Simulation summary

Calculations on scheelite-type YVO₄ (+2% strain applied along the [001] axis) with LDA yield an energy relative to the unstrained cell of 2.449 meV/atom and a uniaxial stress, positive in tension of 3.439 GPa.

Calculations on TiAl2 (Cmmm) (-1% biaxial strain in the (100) plane) with EAM (force field) yield an energy relative to the unstrained cell of 1.927 meV/atom and a mean in-plane stress, positive in tension of -1.906 GPa.